DFT results

* Li₄Nb₃Mn₃Te₂O₁₆ in Cm, no. 8: DFT-r2SCAN (remark: not the ground state; doubtful) direction-averaged hole mass m_h (harmonic mean) 8.733 m_0
* Ca₂Mg₄SbBi₃ in Cm, no. 8: DFT (LDA) direction-averaged hole mass m_h (harmonic mean) 0.150 m_0
* InS, free-standing 2D crystal, in-plane ε_xx = ε_yy = +0.5%: PW91 direction-averaged hole mass m_h (harmonic mean) 0.565 m_0, energy relative to the unstrained structure 0.305 meV/atom, average in-plane stress (tensile positive) 0.170 N/m
* ordered Sn₀.₈₇₅Ge₀.₁₂₅O in Cm, no. 8: rev-vdW-DF2 direction-averaged hole mass m_h (harmonic mean) 1.036 m_0
* Sr₃HfTiO₇ in I4mm, no. 107: LDA+U direction-averaged hole mass m_h (harmonic mean) 1.367 m_0
* Ba₃Sn₂As₄ in P2₁/c, no. 14, [001] axis strained uniaxially by +1.2%: DFT-PBEsol direction-averaged hole mass m_h (harmonic mean) 1.167 m_0
* Ta₂O₅ in Cmmm, no. 65, biaxially strained by +0.5% in the (100) plane: r2SCAN+rVV10 direction-averaged hole mass m_h (harmonic mean) 2.125 m_0, energy relative to the unstrained structure 0.980 meV/atom, mean in-plane stress (negative in compression) 2.547 GPa
* ScGaGeSiO₇ in P1, no. 1, biaxially strained by -3% in the (001) plane: DFT-PBEsol direction-averaged hole mass m_h (harmonic mean) 1.503 m_0, energy relative to the unstrained structure 15.44 meV/atom, mean in-plane stress (negative in compression) -7.434 GPa
* LaYO₃ in C2/m, no. 12, -3% (001) biaxial strain, out-of-plane dimension fixed: DFT-r2SCAN direction-averaged hole mass m_h (harmonic mean) 2.003 m_0, energy relative to the unstrained structure 31.23 meV/atom, mean in-plane stress (negative in compression) -11.40 GPa
* LiCu4BiO4 in C2: DFT-PBEsol direction-averaged hole mass m_h (harmonic mean) 1.493 m_0, Voigt–Reuss–Hill shear modulus 19.75 GPa, Hill Young's modulus E_H 53.74 GPa
* Na₃VAs₂Cl₂ in Fmm2, no. 42, pressurized to 1 GPa: DFT-PBE direction-averaged hole mass m_h (harmonic mean) 0.405 m_0
* MgZnGaAl3O8 in R3m, +0.8% biaxial strain in the (0001) plane: DFT-PBEsol (remark: doubtful) direction-averaged hole mass m_h (harmonic mean) 1.911 m_0
* ScB₅N₆ in R32, no. 155: DFT (LDA) (remark: doubtful) direction-averaged hole mass m_h (harmonic mean) 2.188 m_0
* HfTiO4 in I41md, +2.25% biaxial strain in the (001) plane: DFT-PBE direction-averaged hole mass m_h (harmonic mean) 4.370 m_0
* PbSrZr2O6 in Cm: DFT-PBE (remark: doubtful) direction-averaged hole mass m_h (harmonic mean) 1.642 m_0
* Cs₂HgCl₄ in P2₁, no. 4, biaxially strained by -0.8% in the (010) plane: DFT-PBEsol (remark: doubtful) direction-averaged hole mass m_h (harmonic mean) 1.429 m_0